Q: What does LAK on r2SCAN geometries give for an O atom (of a hydroxyl; neighbours Zn at 2.02 Å (which has 4 O), In at 2.15 Å (6 O), In at 2.46 Å (6 O); H at 0.969 Å; 0.97 Å from the defect) at interstitial H (charge +1; as a hydroxyl; nearest metals Zn at 2.4 Å, In at 2.6 Å, In at 2.7 Å, In at 2.8 Å and In at 2.8 Å) in non-crystalline InGaZnO4 formed by cooling at 3 kelvin per picosecond (remark: such values missed their lab check; a learned potential made the glass)?
A: The quadrupole coupling C_Q of ¹⁷O is -6.45 MHz and the field-gradient asymmetry η is 0.38.